Calculated properties

Within r²SCAN+rVV10 shifted to the HSE06 gap, K4Au2SbP (space group Amm2) is found to have a n(0) of 2.66, a high-frequency relative permittivity of 7.05, an optical constant n at 589 nm of 3.31, a Δn (long-wavelength limit) of 0.566, a birefringence Δn at 589 nm of 1.010 and a direct optical absorption onset E_onset at 1 μm⁻¹ of 1.94 eV.